Si(001)-(2×1) surface terminated with hydrogen except at the reaction site, band of the symmetric Si-H stretch of SiH3 bonded to Ge (one mode per cell) at the reacting site after the step SiH3Cl(g) → SiH3* + Cl* (at neighbouring atoms of two dimers in one row (bare Ge and bare Ge)), cell area 2.4 nm²
functional: r2SCAN+rVV10
remark: the product may have lower forms
mean length of the bonds involved in the stretch: 1.484 Å
Cartesian force constant of the bonded pair projected onto the bond axis: 16.7 eV/Å²

β-phase Si3N4 (0001) surface with areal densities of 6.0 NH2/nm² and 6.0 NH/nm², band of the N-H stretch of hydrogen-bonded NH2 bonded to Hf and Si (one mode per cell) at the reacting site after the step N-H* + Hf(OMe)4 → N-Hf(OMe)3* + MeOH, cell area 1.5 nm²
functional: rev-vdW-DF2
remark: the product may have lower forms
mean length of the bonds involved in the stretch: 1.035 Å